Q: What does RPBE at r2SCAN's lattice give for P on Si's site next to a vacancy of Si in 4H-SiC (P63mc) (4H polytype, charge 0, Cs symmetry, atom: the defect's P, with 4 C as neighbours) (remark: the ground state's spin is unsure)?
A: The highest local vibrational mode (LVM) frequency with only this atom allowed to move is 521 cm^-1.

Q: What does r²SCAN give for P on O's site in alpha-quartz SiO2 (P3221) (charge 0, C1 symmetry, atom: the defect's P, with 2 Si as neighbours)?
A: The highest local vibrational mode (LVM) frequency with only this atom allowed to move is 448 cm^-1, the Einstein-oscillator wavenumber ν̃_E for one atom vibrating along its second-stiffest axis in an otherwise rigid lattice is 368 cm^-1 and the ν̃_E (softest axis, all other atoms fixed) is 170 cm^-1.

Q: What does r²SCAN give for B on Si's site next to Si on N's site in β-Si3N4 (P63/m) (charge +1, C1 symmetry, atom: the defect's B, with 3 N and 1 Si as neighbours)?
A: The highest local vibrational mode (LVM) frequency with only this atom allowed to move is 868 cm^-1, the Einstein-oscillator wavenumber ν̃_E for one atom vibrating along its second-stiffest axis in an otherwise rigid lattice is 819 cm^-1 and the ν̃_E (softest axis, all other atoms fixed) is 555 cm^-1.

Q: What does r²SCAN give for the (N_i–H_i) defect complex in baddeleyite-type HfO2 (charge 0, C1 symmetry, atom: the defect's H, with 1 N and 3 Hf as neighbours)?
A: The highest local vibrational mode (LVM) frequency with only this atom allowed to move is 3288 cm^-1, the Einstein-oscillator wavenumber ν̃_E for one atom vibrating along its second-stiffest axis in an otherwise rigid lattice is 1398 cm^-1 and the ν̃_E (softest axis, all other atoms fixed) is 969 cm^-1.

Task: estimate the r²SCAN result for Ti on Hf's site next to interstitial H in HfZrO4 (Pc) (polar orthorhombic phase, Hf and Zr in alternate (001) planes, charge +1, C1 symmetry, atom: the defect's H, with 1 O, 1 Ti and 1 Zr as neighbours).
Answer: highest local vibrational mode (LVM) frequency with only this atom allowed to move 3522 cm^-1, Einstein-oscillator wavenumber ν̃_E for one atom vibrating along its second-stiffest axis in an otherwise rigid lattice 898 cm^-1 and ν̃_E (softest axis, all other atoms fixed) 746 cm^-1

Q: What does r²SCAN give for the (H_i–B_Al) defect complex in wurtzite AlN (P63mc, hexagonal) (charge +1, Cs symmetry, atom: the defect's H, with 1 N as neighbours)?
A: The highest local vibrational mode (LVM) frequency with only this atom allowed to move is 3427 cm^-1, the Einstein-oscillator wavenumber ν̃_E for one atom vibrating along its second-stiffest axis in an otherwise rigid lattice is 669 cm^-1 and the ν̃_E (softest axis, all other atoms fixed) is 598 cm^-1.

Q: What does r²SCAN give for the (Te_Si–N_Si) defect complex in Si-I (charge +1, C3v symmetry, atom: the defect's N, with 3 Si as neighbours)?
A: The highest local vibrational mode (LVM) frequency with only this atom allowed to move is 613 cm^-1, the Einstein-oscillator wavenumber ν̃_E for one atom vibrating along its second-stiffest axis in an otherwise rigid lattice is 605 cm^-1 and the ν̃_E (softest axis, all other atoms fixed) is 350 cm^-1.

Task: estimate the r²SCAN result for the (Si_Zr–N_O) defect complex in monoclinic ZrO2 (P21/c, monoclinic) (charge +3, at a 3-fold site of O, C1 symmetry, atom: the defect's Si, with 4 O and 1 N as neighbours).
Answer: highest local vibrational mode (LVM) frequency with only this atom allowed to move 601 cm^-1, Einstein-oscillator wavenumber ν̃_E for one atom vibrating along its second-stiffest axis in an otherwise rigid lattice 541 cm^-1 and ν̃_E (softest axis, all other atoms fixed) 471 cm^-1

Task: estimate the RPBE at r2SCAN's lattice result for the (Va_B–Si_B) defect complex in zincblende BN (charge -1, Cs symmetry, atom: the defect's Si, with 4 N as neighbours).
Answer: highest local vibrational mode (LVM) frequency with only this atom allowed to move 750 cm^-1

Q: What does r²SCAN give for the (N_i–Fe_Ga) defect complex in wurtzite GaN (charge -1, Cs symmetry, atom: the defect's N, with 1 N, 2 Ga and 1 Fe as neighbours)?
A: The highest local vibrational mode (LVM) frequency with only this atom allowed to move is 906 cm^-1, the Einstein-oscillator wavenumber ν̃_E for one atom vibrating along its second-stiffest axis in an otherwise rigid lattice is 547 cm^-1 and the ν̃_E (softest axis, all other atoms fixed) is 473 cm^-1.

Q: What does r²SCAN give for Ca on Al's site next to interstitial H in alpha-Al2O3 (R-3c) (charge +1, C1 symmetry, atom: the defect's H, with 1 O and 1 Ca as neighbours)?
A: The highest local vibrational mode (LVM) frequency with only this atom allowed to move is 3058 cm^-1, the Einstein-oscillator wavenumber ν̃_E for one atom vibrating along its second-stiffest axis in an otherwise rigid lattice is 1363 cm^-1 and the ν̃_E (softest axis, all other atoms fixed) is 964 cm^-1.

Q: What does r²SCAN give for interstitial F next to interstitial O in zinc-blende SiGe (F-43m) (an ordered alloy, charge -1, Cs symmetry, atom: the defect's F, with 1 Si as neighbours) (remark: the defect has a further local mode, which wasn't calculated)?
A: The highest local vibrational mode (LVM) frequency with only this atom allowed to move is 388 cm^-1, the Einstein-oscillator wavenumber ν̃_E for one atom vibrating along its second-stiffest axis in an otherwise rigid lattice is 284 cm^-1 and the ν̃_E (softest axis, all other atoms fixed) is 224 cm^-1.